r2SCAN on r2SCAN+rVV10 geometries gives an isolated slab with 6 metal-atom layers built from bulk P42/nmc HfO2 in the (001) orientation (3.6 × 3.6 × 5.2 Å cell setting, -1.5% equibiaxial strain, adsorbate-free) (remark: not checked against measurements) a surface energy σ (mean of both faces, relative to the equally strained crystal) of 1.45 J m-2, an energy above the unstrained bulk P21/c phase of 556.6 meV per cation, a relative energy of the identically strained bulk counterpart (unstrained monoclinic P21/c bulk taken as zero) of 185.5 meV per cation and a magnitude of the vacuum-level step across the film of 0.00 eV.